First-principles data

- Si(001)-(2×1)-H surface, reaction Si3H8(g) + H* → Si2H5* + SiH4(g) (exchange with a surface group; the molecule's Si atom gives one of its own H atoms to the leaving group, and takes the surface's) at a surface Si atom, 2.36 nm² cell: HSE06-D3(BJ)//r2SCAN+rVV10 (remark: not checked against measurements) binding energy before reaction (negative if bound) -0.66 eV, E(separated products) − E(separated reactants) -0.54 eV, reaction energy from separated reactants to adsorbed products, before desorption -0.78 eV, energy needed to release the adsorbed product into the gas phase 0.25 eV
- hydroxylated α-cristobalite SiO2(101) with 4.9 single silanols per nm², reaction O-Zr(C5H5)(NMe2)2* + NH3 → O-Zr(C5H5)(NH2)(NMe2)* + HNMe2 (co-reactant's ligand exchange; following O-H* + ZrCp(NMe2)3 → O-Zr(C5H5)(NMe2)2* + HNMe2; the grafted Zr is bonded to one O of the surface), 1.63 nm² cell: ωB97M-V//r2SCAN+rVV10 (remark: not checked against measurements) binding energy before reaction (negative if bound) -0.63 eV, E(separated products, best site found) − E(separated reactants) 0.09 eV